GGA-PBEsol gives HfWO4 (I-4m2) a density of 9.521 g/cm³, a mean distance to the nearest neighbour of 2.014 Å, a lattice constant a of 4.012 Å, a lattice constant c of 9.241 Å and a mean distance from the W site to its 6 nearest neighbours of 2.027 Å. GGA-PBEsol predicts that LiCo2GaO4 (C2/m) (at 4 GPa) has a longest distance from Ga to its first shell of neighbours of 2.095 Å and a change in volume of -3.596 %.